DFT results

InGaZnO4, recoiling O atom, layered, Ga/Zn-ordered structure, axes b < a < c, bonded to 1 Ga and 3 In, 182-atom cell at 0 K, kicked about 3° off [100], 62° from pointing at a bonded neighbour, on a line that passes 0.9 Å from the In atom 3.9 Å ahead, one trajectory after a recoil of 14.3 eV
functional: r2SCAN molecular dynamics
remark: may be off, as a trajectory didn't conserve energy well
displacement of the primary knock-on atom from its lattice site at 313.16 fs: 3.61 Å